Calculated properties

DFT-HSE06 run on (101)-oriented Hf3Ni4Sb4 surface (space group #121), outermost layer a half layer of Sb, subsurface Ni, from the bulk band edges finished: ionization energy = 4.7 eV
DFT-r2SCAN run on Ba2CaPd3O6 (space group Fmmm), (010) surface, ending in half a plane of Ba over Ba, from the bulk band edges finished: ionization energy = 1.9 eV
DFT-r2SCAN run on SiC (space group P63mc), (10-12) surface, ending in C (out of Si2C) over Si, C (out of SiC), Si, C (out of SiC2), C (out of SiC), half a plane of Si, Si, SiC, Si, 2 C, C (out of SiC), Si2C, Si, Si, C, 2 C, SiC, 2 Si, Si and C, from the bulk band edges finished: ionization energy = 6.2 eV [observed: SiC (phase not stated): ionisation energy 6.5 eV (approximate value)]
DFT-HSE06 run on (10-10)-oriented Rb3Nb2Br9 surface (space group #194), outermost layer Br, subsurface a half layer of Rb and 4 Br, from the bulk band edges finished: ionization energy = 4.8 eV
DFT-r2SCAN run on (0001)-oriented CaAl2O(BO3)2 surface (space group #167), outermost layer a half layer of Ca, subsurface O3B, from the bulk band edges finished: ionization energy = 5.2 eV
DFT-r2SCAN run on CuAlTeS (space group I212121), (101) surface, ending in Cu over S, from the bulk band edges finished: ionization energy = 5.2 eV
DFT-r2SCAN run on (10-10)-oriented KCdZn2(BO3)2F surface (space group #163), outermost layer Zn2F (out of Zn2B2O2F), subsurface 2 O, B2O2 (out of Zn2B2O2F) and 2 O, from the bulk band edges finished: ionization energy = 6.4 eV
DFT-r2SCAN run on (100)-oriented Mg2Ta2O7 surface (space group #2), outermost layer Mg, subsurface O, from the bulk band edges finished: ionization energy = 7.1 eV
DFT-HSE06 run on Be2GeSiN4 (space group I-4), (110) surface, ending in BeGeN2 over BeSiN2, from the bulk band edges finished: ionization energy = 7.2 eV
r2SCAN+rVV10 run on (110)-oriented InAs surface, outermost layer InAs, subsurface InAs, from the bulk band edges finished: ionization energy = 5.1 eV [observed: ionisation energy 5.37 eV (single crystal, (110) face, 1x1 surface)]
DFT-HSE06 run on MgZn3O4 (space group Cm), (10-1) surface, ending in Zn2O2 over MgZnO2, from the bulk band edges finished: ionization energy = 7.2 eV
DFT-HSE06 run on (010)-oriented BaMg2Ti2O7 surface (space group #44), outermost layer BaO, subsurface TiO2, from the bulk band edges finished: ionization energy = 4.1 eV
DFT-r2SCAN run on (110)-oriented skutterudite IrP3 surface, outermost layer 2 P, subsurface Ir2P2, from the bulk band edges finished: ionization energy = 4.6 eV
DFT-HSE06 run on (110)-oriented ZnBeS2 surface (space group #33), outermost layer Zn, subsurface S, from the bulk band edges finished: ionization energy = 6.8 eV
DFT-HSE06 run on (110)-oriented AgInTeSe surface (space group #9), outermost layer Ag, subsurface Te, from the bulk band edges finished: ionization energy = 5.6 eV
DFT-r2SCAN run on BaGa4O7 (space group P63/m), (0001) surface, ending in BaO over Ga, from the bulk band edges finished: ionization energy = 4.6 eV